DFT results

PBEsol predicts that monoclinic ZrO2, space group P21/c, doped with neodymium (6.25% of cation sites) and containing 1.56% compensating oxygen vacancies (film constrained in plane to the (001) net of the polar phase, biaxially strained by 0%, own lowest-energy orientation, alloy modeled by one Zr30Nd2O63 SQS) (remark: not checked against measurements) has an energy relative to the polar Pca21 film of -26.5 meV per formula unit.

HSE06 on r2SCAN+rVV10 geometries gives antipolar orthorhombic (Pbca) HfO2 doped with 6.25 cat.% Y, charge-compensated by oxygen vacancies on 1.56% of the O sites (film constrained in plane to the (001) net of the polar phase, biaxially strained by +2%, own lowest-energy orientation, alloy modeled by one Hf30Y2O63 SQS) (remark: not checked against measurements) an energy relative to the polar Pca21 film of -12.7 meV per formula unit.

r2SCAN predicts that monoclinic ZrO2, space group P21/c, doped with gadolinium (12.5% of cation sites) and containing 3.12% compensating oxygen vacancies (film constrained in plane to the (111) net of the polar phase, biaxially strained by +2%, own lowest-energy orientation, alloy modeled by one Zr28Gd4O62 SQS) (remark: not checked against measurements; the polar phase is strongly distorted; a more distorted form of the stress-free polar phase is lower) has an energy relative to the polar Pca21 film of -9.8 meV per formula unit.

PBEsol gives polar orthorhombic (Pca21) ZrO2 with Ca on 6.25% of the cation sites and compensating vacancies on 3.12% of the O sites (clamped to the polar phase's (001) plane at +2% biaxial strain, in its own lowest orientation, one quasi-random Zr30Ca2O62 cell) (remark: not checked against measurements; the polar phase is strongly distorted) an energy relative to the polar Pca21 film of -17.0 meV per formula unit.